DFT results

| crystal | case | method | remark | Gibbs energy of reaction at 298 K and 1 bar [kJ/mol] | Gibbs energy of reaction at 500 K and 1 bar [kJ/mol] |
|---|---|---|---|---|---|
| gas-phase reaction Fe(iPr-amd)3 + H2O → Fe(OH)(iPr-amd)2 + HiPr-amd | iPr-amd: N,N'-diisopropylacetamidinato | ωB97M-V//PBE0-D3(BJ) | not checked against measurements; a ground state's spin is unsure | -7 | -26 |